yttrium palladium telluride Y<sub>2</sub>Pd<sub>9</sub>Te (space group P4/mmm, tetragonal), Sc<sub>Y</sub>, 1 in 4
functional: r²SCAN
ΔE<sub>sub</sub>: 0.03 eV

D022 Al<sub>3</sub>Ta (space group I4/mmm, tetragonal), Pb<sub>Al</sub> (site 1 of 2), 1 in 27
functional: r²SCAN
ΔE<sub>sub</sub>: 2.80 eV

Y<sub>2</sub>Pt<sub>2</sub>Sn intermetallic (space group P4/mbm, tetragonal), Fe<sub>Pt</sub>, 1 in 12
functional: PET-OMat-S (machine-learned potential)
ΔE<sub>sub</sub>: 2.71 eV

Sn<sub>3</sub>Ge<sub>3</sub>Si<sub>2</sub> (space group Pm, monoclinic), Sb<sub>Sn</sub> (next to 1 Ge, 1 Si and 2 Sn), 1 in 12
functional: PBEsol
remark: doubtful
ΔE<sub>sub</sub>: 0.19 eV

Ti<sub>5</sub>In<sub>11</sub> intermetallic (space group P4mm, tetragonal), Ge<sub>In</sub> (site 6 of 7), 1 in 22
functional: LDA
remark: doubtful: it includes the strain energy of another functional's geometry
ΔE<sub>sub</sub>: -0.03 eV

hafnium zirconium titanium nitride Hf<sub>3</sub>Zr<sub>4</sub>TiN<sub>8</sub> (space group R-3m, rhombohedral), O<sub>N</sub> (next to 3 Hf and 3 Zr), 1 in 16
functional: r²SCAN
ΔE<sub>sub</sub>: -1.17 eV

Ge2Bi2Te5 (space group P1), Br substituting for Te (site 10 of 10), 1 in 20
functional: PET-OMAD-S (machine-learned potential)
ΔE<sub>sub</sub>: -0.49 eV

BaAu2GaGe (space group Cmme), Sn substituting for Ga, 1 in 6
functional: WC
remark: doubtful: it includes the strain energy of another functional's geometry
ΔE<sub>sub</sub>: 0.03 eV

bixbyite In2O3 (space group Ia-3), Be substituting for In (site 2 of 2), 1 in 16
functional: HSE06
ΔE<sub>sub</sub>: 1.59 eV

lead hafnium zirconium oxide Pb<sub>3</sub>HfZr<sub>2</sub>O<sub>9</sub> (space group P3m1, trigonal), Sr<sub>Pb</sub> (site 3 of 3), 1 in 9
functional: r²SCAN
ΔE<sub>sub</sub>: -4.19 eV

yttrium rhodium silicide YRh<sub>4</sub>Si<sub>2</sub> (space group P4<sub>2</sub>/mnm, tetragonal), Ga<sub>Si</sub>, 1 in 8
functional: LDA
remark: doubtful: it includes the strain energy of another functional's geometry
ΔE<sub>sub</sub>: 1.00 eV

beta-InSe (space group P63/mmc), Cd substituting for In, 1 in 16
functional: HSE06+D3(BJ)
remark: doubtful: it includes the strain energy of another functional's geometry
ΔE<sub>sub</sub>: 1.09 eV

Mn3FeP2 (space group Pm), Cu substituting for Fe, 1 in 4
functional: r2SCAN+rVV10
remark: doubtful: it includes the strain energy of another functional's geometry
ΔE<sub>sub</sub>: 0.75 eV

NbRh (space group P4/mmm), Ta substituting for Nb, 1 in 16
functional: SevenNet-0 (machine-learned potential)
ΔE<sub>sub</sub>: -0.20 eV

3R beta-CuCNS (space group R3m), Pt substituting for Cu, 1 in 8
functional: LDA
remark: doubtful: it includes the strain energy of another functional's geometry
ΔE<sub>sub</sub>: 1.73 eV

SrCo<sub>2</sub>Ga<sub>3</sub> intermetallic (space group Cmcm, orthorhombic), Ni<sub>Co</sub>, 1 in 8
functional: optB86b-vdW
remark: doubtful: it includes the strain energy of another functional's geometry
ΔE<sub>sub</sub>: -0.37 eV

MgNb<sub>2</sub>Ir<sub>2</sub> intermetallic (space group P4/mbm, tetragonal), Ta<sub>Nb</sub>, 1 in 12
functional: PBEsol
ΔE<sub>sub</sub>: -0.06 eV

CaMg<sub>2</sub>Zn<sub>9</sub> intermetallic (space group C2/m, monoclinic), Hg<sub>Zn</sub> (site 2 of 3), 1 in 27
functional: PET-OMAD-S (machine-learned potential)
ΔE<sub>sub</sub>: 0.14 eV

magnesium yttrium telluride MgY<sub>2</sub>Te<sub>4</sub> (space group I4<sub>1</sub>/amd, tetragonal), Ag<sub>Mg</sub>, 1 in 4
functional: PBEsol
ΔE<sub>sub</sub>: 2.01 eV

calcium gold germanide Ca<sub>2</sub>AuGe<sub>2</sub> (space group C2/m, monoclinic), Ti<sub>Ca</sub> (11-fold site), 1 in 12
functional: WC
remark: doubtful: it includes the strain energy of another functional's geometry
ΔE<sub>sub</sub>: 1.80 eV

cadmium zinc oxide CdZnO<sub>2</sub> (space group P2, monoclinic), Y<sub>Zn</sub> (site 2 of 2), 1 in 6
functional: HSE06
remark: doubtful: it includes the strain energy of another functional's geometry
ΔE<sub>sub</sub>: -4.07 eV

TiCu<sub>2</sub>Al intermetallic (space group Fm-3m, cubic), Ni<sub>Cu</sub>, 1 in 16
functional: HSE06
ΔE<sub>sub</sub>: -0.86 eV

InTe-II, Fe<sub>In</sub>, 1 in 16
functional: SevenNet-0 (machine-learned potential)
ΔE<sub>sub</sub>: 1.27 eV

Hf3Zr3ZnBi2 (space group P31m), Si substituting for Bi, 1 in 12
functional: PBEsol
ΔE<sub>sub</sub>: -0.72 eV